Simulation summary

compound	symmetry	method	result
SrYCuSe3	Pnma	r²SCAN	energy of formation -1.8 eV/atom
Ba$_2$CuP$_2$	C2/m	r2SCAN+rVV10	plasma frequency 0.34 eV; rms Fermi velocity 2.26 ×10⁵ m/s; lowest plasma frequency 0.21 eV; highest plasma frequency 0.48 eV; resistivity times mean free path along best axis 589 ×10⁻¹⁶ Ω m²
La$_3$CoNi	C2/m	r²SCAN	theoretical band gap 0.0 eV
CaYTi$_2$O$_6$	Pc	HSE	theoretical band gap 1.2 eV
Mn3Ta2O8	I41/a	r2SCAN+U	shear modulus 46.9 GPa; Young's modulus 126 GPa; Poisson ratio 0.35; density 6.96 g/cm³; hydrostatic bulk modulus 136 GPa; universal anisotropy index 0.40
Ba$_2$Pt$_4$CuSb$_3$	P-4m2	r²SCAN	reflectance (450 nm) 44 %; reflectance (550 nm) 50 %; reflectance (633 nm) 48 %; reflectance (650 nm) 48 %
CuAuGa$_2$S$_4$	I-4	r²SCAN	r2SCAN gap without the coupling 0.81 eV
La$_4$ReBr$_5$	C2/m	r2SCAN+rVV10	interband ε2 (3 eV) 6.2; interband ε2 (5 eV) 4.1
Pb$_6$Se$_5$	C2/m	r2SCAN+rVV10	colour CIELAB (L*) 75; colour CIELAB (a*) 0.00; colour CIELAB (b*) -6; colour CIELAB (C*) 6
ordered Hg$_{0.75}$Cd$_{0.25}$S	Pmn2$_1$	r2SCAN+rVV10	mean Bader basin volume (Hg) 25.1 Å³; mean Bader basin volume (Cd) 20.6 Å³; mean Bader basin volume (S) 26.9 Å³
LaCuAs2	P4/nmm	r²SCAN	field gradient Vzz (La) -0.40 ×10²¹ V/m²; field gradient's asymmetry (La) 0.00; quadrupole coupling size (La) 2.00 MHz; highest NQR line (La) 0.429 MHz; field gradient Vzz (Cu) 0.88 ×10²¹ V/m²; field gradient's asymmetry (Cu) 0.00
Ce$_2$SnBr$_8$	C2/m	r2SCAN+rVV10	sizes of spin moments (with spin-orbit coupling, Ce) 0.99 μB